Calculated properties

At the r²SCAN level, melt-quenched amorphous Si10Sb28Se57S5 (at.%) (remark: a learned potential made the glass) shows a static relative permittivity of 15.9. According to HSE06, melt-quenched amorphous Ga15Ge29Se56 (at.%) (remark: a learned potential made the glass) has a calculated band gap Eg excluding band-tail states of 2.18 eV.